An In atom (bonded to 6 O; to 5 O without the defect; 3.53 Å from the defect) at an O vacancy holding one H (charge +1; as H on metal; the missing O was bonded to 2 In, 1 Ga and 1 Zn; nearest metals In at 2.1 Å, Zn at 2.2 Å, Ga at 2.2 Å, In at 2.8 Å and Ga at 3.3 Å) in a-InGaZnO₄ obtained at a quenching rate of 3 K ps⁻¹ was studied in r²SCAN (remark: such values missed their lab check, which had only other elements; a learned potential made the glass; includes a lasting rearrangement of the glass), where its ¹¹⁵In nuclear quadrupole coupling constant (C_Q) equals 353 MHz and its EFG asymmetry parameter η equals 0.65.
An In atom (bonded to 5 O; 3.91 Å from the defect) at interstitial H (charge -1; as a hydroxyl; nearest metals Ga at 2.4 Å, Zn at 2.5 Å, In at 3.1 Å, Ga at 3.4 Å and Zn at 3.7 Å) in amorphous multicomponent oxide with In, Ga and Zn cations in a mole ratio of 1:3:2 was studied in LAK on r2SCAN geometries (remark: such values missed their lab check, which had only other elements; a learned potential made the glass; it may ionize in a larger cell; metals trap two of the electrons, and in HSE06 such forms are almost never as stable as charge +1; the sign means little, as η is near 1), where its ¹¹⁵In nuclear quadrupole coupling constant (C_Q) equals 180 MHz.
An In atom (bonded to 5 O; 3.94 Å from the defect) at an O vacancy holding one H (charge -1; as H on metal; the missing O was bonded to 3 In and 1 Zn; nearest metals In at 1.7 Å, Zn at 2.1 Å, In at 2.5 Å, In at 2.6 Å and In at 3.4 Å) in amorphous In-Ga-Zn oxide (In:Ga:Zn = 5:1:3) was studied in HSE06 on r2SCAN geometries (remark: such values missed their lab check, which had only other elements; a learned potential made the glass; it may ionize in a larger cell; metals trap two of the electrons, and in HSE06 such forms are almost never as stable as charge +1), where its ¹¹⁵In nuclear quadrupole coupling constant (C_Q) equals -128 MHz.
Within r²SCAN, an In atom (bonded to 6 O; 2.75 Å from the defect) at an O vacancy (charge 0; the missing O was bonded to 3 In and 1 Ga; nearest metals Ga at 1.7 Å, In at 2.0 Å, In at 2.5 Å, In at 2.7 Å and In at 3.2 Å) in indium gallium oxide (amorphous, 1 In per 1 Ga) (remark: such values missed their lab check, which had only other elements; a learned potential made the glass; it may ionize in a larger cell) is found to have a ¹¹⁵In nuclear quadrupole coupling constant (C_Q) of -191 MHz and an EFG asymmetry parameter η of 0.30.
An In atom (bonded to 5 O; 3.62 Å from the defect) at an O vacancy holding one H (charge -1; as H on metal; the missing O was bonded to 3 In; nearest metals In at 1.8 Å, In at 2.0 Å, In at 2.5 Å, Zn at 2.6 Å and In at 3.6 Å) in amorphous In-Ga-Zn oxide (In:Ga:Zn = 3:1:1) was studied in LAK on r2SCAN geometries (remark: such values missed their lab check, which had only other elements; a learned potential made the glass; metals trap two of the electrons, and in HSE06 such forms are almost never as stable as charge +1), where its ¹¹⁵In nuclear quadrupole coupling constant (C_Q) equals -299 MHz.
Within HSE06 on r2SCAN geometries, an In atom (bonded to 5 O at 2.06 to 2.22 Å) in indium gallium oxide (amorphous, 2 In per 1 Ga) (defect-free, melt-quenched sample 2) (remark: such values missed their lab check, which had only other elements; a learned potential made the glass) is found to have a ¹¹⁵In nuclear quadrupole coupling constant (C_Q) of 213 MHz.
Within r²SCAN, an In atom (bonded to 5 O; 3.68 Å from the defect) at an O vacancy (charge 0; the missing O was bonded to 4 In; nearest metals In at 1.7 Å, In at 2.1 Å, In at 2.2 Å, In at 2.4 Å and Ga at 3.4 Å) in amorphous multicomponent oxide with In, Ga and Zn cations in a mole ratio of 3:1:2 (remark: such values missed their lab check, which had only other elements; a learned potential made the glass; includes a lasting rearrangement of the glass) is found to have a ¹¹⁵In nuclear quadrupole coupling constant (C_Q) of 133 MHz and an EFG asymmetry parameter η of 0.69.
An In atom (bonded to 6 O at 2.08 to 2.40 Å) in amorphous multicomponent oxide with In, Ga and Zn cations in a mole ratio of 10:1:1 (defect-free, melt-quenched sample 2) was studied in LAK on r2SCAN geometries (remark: such values missed their lab check, which had only other elements; a learned potential made the glass; the sign means little, as η is near 1), where its ¹¹⁵In nuclear quadrupole coupling constant (C_Q) equals -260 MHz.
An In atom (bonded to 7 O; to 6 O without the defect; 2.81 Å from the defect) at interstitial H (charge -1; as a hydroxyl; nearest metals Zn at 2.4 Å, In at 2.7 Å, In at 2.8 Å, Ga at 2.9 Å and In at 3.1 Å) in amorphous In-Ga-Zn oxide (In:Ga:Zn = 2:2:1) was studied in LAK on r2SCAN geometries (remark: such values missed their lab check, which had only other elements; a learned potential made the glass; metals trap two of the electrons, and in HSE06 such forms are almost never as stable as charge +1), where its ¹¹⁵In nuclear quadrupole coupling constant (C_Q) equals 157 MHz.
An In atom (bonded to 6 O; 3.60 Å from the defect) at interstitial H (charge -1; as H on metal; nearest metals In at 1.7 Å, In at 2.1 Å, In at 3.1 Å, Ga at 3.2 Å and Ga at 3.4 Å) in amorphous multicomponent oxide with In, Ga and Zn cations in a mole ratio of 4:1:1 was studied in r²SCAN (remark: such values missed their lab check, which had only other elements; a learned potential made the glass; usually not the lowest form at this charge), where its ¹¹⁵In nuclear quadrupole coupling constant (C_Q) equals -141 MHz and its EFG asymmetry parameter η equals 0.13.
An In atom (with a share of the trapped electrons; neighbours O at 2.11, 2.12, 2.16, 2.36 and 2.44 Å; nearest metal In at 2.79 Å; 4.25 Å from the defect) at interstitial H (charge -1; as a hydroxyl; nearest metals Zn at 2.4 Å, Zn at 2.5 Å, Zn at 2.6 Å, Zn at 2.6 Å and Zn at 2.7 Å) in indium zinc oxide (amorphous, 1 In per 3 Zn) was studied in LAK on r2SCAN geometries (remark: such values missed their lab check, which had only other elements; a learned potential made the glass; it may ionize in a larger cell; metals trap two of the electrons, and in HSE06 such forms are almost never as stable as charge +1), where its ¹¹⁵In nuclear quadrupole coupling constant (C_Q) equals -165 MHz and its EFG asymmetry parameter η equals 0.11.
An In atom (bonded to 5 O at 2.09 to 2.56 Å) in amorphous multicomponent oxide with In, Ga and Zn cations in a mole ratio of 4:2:3 (defect-free, melt-quenched sample 2) was studied in HSE06 on r2SCAN geometries (remark: such values missed their lab check, which had only other elements; a learned potential made the glass; the sign means little, as η is near 1), where its ¹¹⁵In nuclear quadrupole coupling constant (C_Q) equals 164 MHz.
Within LAK on r2SCAN geometries, an In atom (bonded to 5 O at 2.03 to 2.19 Å) in amorphous multicomponent oxide with In, Ga and Zn cations in a mole ratio of 2:1:3 (defect-free, melt-quenched sample 2) (remark: such values missed their lab check, which had only other elements; a learned potential made the glass) is found to have a ¹¹⁵In nuclear quadrupole coupling constant (C_Q) of -326 MHz.
Within HSE06 on r2SCAN geometries, an In atom (bonded to 6 O; 3.74 Å from the defect) at interstitial H (charge -1; as H on metal; nearest metals In at 1.9 Å, In at 2.1 Å, In at 3.6 Å, In at 3.7 Å and In at 3.8 Å) in indium zinc oxide (amorphous, 2 In per 1 Zn) (remark: such values missed their lab check, which had only other elements; a learned potential made the glass; usually not the lowest form at this charge; the sign means little, as η is near 1) is found to have a ¹¹⁵In nuclear quadrupole coupling constant (C_Q) of 228 MHz.
Within HSE06 on r2SCAN geometries, an In atom (bonded to 6 O; 3.56 Å from the defect) at an O vacancy holding one H (charge -1; as H on metal; the missing O was bonded to 3 In and 1 Zn; nearest metals Zn at 1.8 Å, In at 2.2 Å, In at 2.7 Å, In at 2.8 Å and In at 3.4 Å) in amorphous multicomponent oxide with In, Ga and Zn cations in a mole ratio of 2:1:1 (remark: such values missed their lab check, which had only other elements; a learned potential made the glass; it may ionize in a larger cell; metals trap two of the electrons, and in HSE06 such forms are almost never as stable as charge +1) is found to have a ¹¹⁵In nuclear quadrupole coupling constant (C_Q) of -199 MHz.
An In atom (bonded to 5 O; 3.68 Å from the defect) at interstitial H (charge +1; as a hydroxyl; nearest metals In at 2.5 Å, In at 2.6 Å, In at 2.7 Å, In at 2.8 Å and In at 3.0 Å) in amorphous In₂O₃ was studied in LAK on r2SCAN geometries (remark: such values missed their lab check, which had only other elements; a learned potential made the glass), where its ¹¹⁵In nuclear quadrupole coupling constant (C_Q) equals 163 MHz.
An In atom (bonded to 5 O; to 6 O without the defect; 2.37 Å from the defect) at an O vacancy (charge 0; the missing O was bonded to 2 In and 2 Zn; nearest metals In at 2.0 Å, Zn at 2.0 Å, Zn at 2.1 Å, In at 2.4 Å and Zn at 3.4 Å) in indium zinc oxide (amorphous, 1 In per 2 Zn) was studied in LAK on r2SCAN geometries (remark: such values missed their lab check, which had only other elements; a learned potential made the glass; it may ionize in a larger cell), where its ¹¹⁵In nuclear quadrupole coupling constant (C_Q) equals -267 MHz.
An In atom (bonded to 5 O; 3.60 Å from the defect) at an O vacancy holding one H (charge +1; as H on metal; the missing O was bonded to 1 Ga and 3 Zn; nearest metals Ga at 1.7 Å, Zn at 1.9 Å, Zn at 2.5 Å, Zn at 2.6 Å and Zn at 3.2 Å) in amorphous multicomponent oxide with In, Ga and Zn cations in a mole ratio of 1:1:4 was studied in r²SCAN (remark: such values missed their lab check, which had only other elements; a learned potential made the glass; includes a lasting rearrangement of the glass), where its ¹¹⁵In nuclear quadrupole coupling constant (C_Q) equals 162 MHz and its EFG asymmetry parameter η equals 0.42.
Within HSE06 on r2SCAN geometries, an In atom (with a share of the trapped electrons; neighbours O at 2.14, 2.15, 2.21 and 2.41 Å; nearest metal Ga at 2.67 Å; 1.85 Å from the defect) at an O vacancy holding one H (charge -1; as H on metal; the missing O was bonded to 2 In and 1 Ga; nearest metals Ga at 1.6 Å, In at 1.9 Å, In at 2.3 Å, In at 3.2 Å and Zn at 3.3 Å) in amorphous multicomponent oxide with In, Ga and Zn cations in a mole ratio of 1:2:1 (remark: such values missed their lab check, which had only other elements; a learned potential made the glass; metals trap two of the electrons, and in HSE06 such forms are almost never as stable as charge +1) is found to have a ¹¹⁵In nuclear quadrupole coupling constant (C_Q) of -311 MHz and an EFG asymmetry parameter η of 0.24.
An In atom (with a share of the trapped electrons; neighbours O at 2.09, 2.26, 2.29 and 2.35 Å; nearest metal Ga at 2.75 Å; 3.53 Å from the defect) at interstitial H (charge -1; as a hydroxyl; nearest metals In at 2.6 Å, Ga at 2.8 Å, Ga at 2.8 Å, In at 2.9 Å and Ga at 3.0 Å) in indium gallium oxide (amorphous, 3 In per 1 Ga) was studied in HSE06 on r2SCAN geometries (remark: such values missed their lab check, which had only other elements; a learned potential made the glass; it may ionize in a larger cell; metals trap two of the electrons, and in HSE06 such forms are almost never as stable as charge +1; the sign means little, as η is near 1), where its ¹¹⁵In nuclear quadrupole coupling constant (C_Q) equals -318 MHz and its EFG asymmetry parameter η equals 0.88.